First-principles data

Crystal & Symmetry & Method & Mean atomic volume [Å³/atom] \\
\hline
Mg2CdSe3 & Cc & LDA & 26.2 \\